DFT (PBEsol) gives Mg3Cd5S7Se (P3m1) a CBM effective mass of 0.16 m₀.